When C_O accompanied by added H near the interface of an a-SiO2 layer on a-InGaZnO4 (model #2) (a-InGaZnO4 side of interface 2, d = 3.4 Å) is calculated with HISS (remark: one site in one model; includes a wider rearrangement of the stack; not checked against measurements), the dissociation energy for release of a free H atom, defect charge q = +3 in both initial and final states is 2.87 eV, the dissociation energy for release of a free H atom, defect charge q = +2 in both initial and final states is 2.49 eV, the dissociation energy for release of a free H atom, defect charge q = +1 in both initial and final states is 3.66 eV and the dissociation energy for release of a free H atom, defect charge q = 0 in both initial and final states is 3.56 eV.